First-principles data

We ran HISS on a dangling bond of Ge3≡Ge• type near the Ge(001)/Al2O3 interface (0.7 Å into the Ge from interface 1, the upper (001) face of Ge against Al2O3, total charge 0, reaction: Ge-H + H2O → Ge-OH + H2) (remark: one path at one site in one model; an end point may not be fully relaxed; the climb out of an intermediate well exceeds this barrier; more than one step, with one saddle converged; not checked against measurements) and found that its reverse activation energy is 1.10 eV.